Calculations on a (11-20)-oriented ZrTiC2 surface (R-3m, #166) (film thickness 8.0 Å) with r2SCAN+rVV10 yield a work function of 3.78 eV.
Calculations on a (10-10)-oriented slab of YPt2Ga (thickness: approx. 11 Å, indexing: ordered cell) with HSE06 hybrid DFT yield a work function of 3.64 eV.